- MoS<sub>4</sub>Se<sub>2</sub>Ta<sub>2</sub> (P-6m2, No. 187), -3% biaxial strain parallel to (0001): LDA theoretical band-gap energy 0.00 eV
- BrI<sub>5</sub>Ir<sub>2</sub> (Cm, No. 8): rev-vdW-DF2 V/N 32.9 Å³ per atom